Compound & Space group & Functional & Mean distance from the Pb site to its 4 nearest neighbours [Å] \\
\hline
PbSi3 & C2/m & DFT (r2SCAN) & 2.660 \\
Na2ZnPbSeS3 & #8 & DFT (r2SCAN) & 2.555 \\
BeZnPbTe3 (beryllium zinc lead telluride) & #9 & hybrid DFT (HSE06) & 3.132 \\
Pb3Hg2Se3Te2 & #8 & DFT-PBEsol & 3.041 \\
Zn2PbSiN4 & Pm & DFT (r2SCAN) & 2.177 \\
Pb2ZnSe3 (lead zinc selenide) & #9 & hybrid DFT (HSE06) & 2.972 \\